DFT results

r2SCAN+rVV10 predicts that KSc4Zr4Nb2C9F2 (R3m) has an atomic volume of 13 Å³/atom.
r2SCAN+U gives monoclinic B1 F5 Ni1 (C2/c, #15) a density ρ of 3.25 g/cm^3 and an E_compound − E_competing phases of -7 meV/atom.
r2SCAN predicts that hexagonal Ir3 Os3 Re1(21-30) surface (P6_3/m, #176) has an electron work function of 5.2 eV.
r2SCAN gives a neutral Zn vacancy in BeZnSi2As4 (P-42c) a net magnetic moment of the vacancy supercell relative to the pristine supercell of 0.81 μB.
r2SCAN+rVV10 gives monoclinic Al1 Ba1 Cd1 F7 (P2/c, #13) an E_form of -3.6 eV atom⁻¹.
r2SCAN predicts that orthorhombic Li2 Nb1 O3(0 0 1) surface (Immm, #71) has an electron work function of 2.7 eV.
r2SCAN gives Ag2GaAlO4 (P-3m1) a density ρ of 6.79 g/cm^3, an E_compound − E_competing phases of 9 meV/atom and a cohesive energy per atom of 4.72 eV atom⁻¹.
r2SCAN predicts that Nb2O5 (P4/n) has an E_compound − E_competing phases of 49 meV/atom.
r2SCAN predicts that orthorhombic B4 Co1 Ir1 (Pmm2, #25) has a theoretical band gap of 0.0 eV.
r2SCAN predicts that tetragonal Ag4 Ga4 Mg7 Pb1 Se16 (P-4, #81) has a net spin moment of 0.0 μ_B/atom.
r2SCAN+rVV10 gives K8H2(OH) (P4/nmm) an E_form of -0.5 eV atom⁻¹.
HSE06 predicts that monoclinic Ca2 N3 Pa1 (C2/c, #15) has a theoretical minimum vertical gap between the valence and conduction bands of 2.57 eV and a theoretical E_g^SOC of 2.30 eV.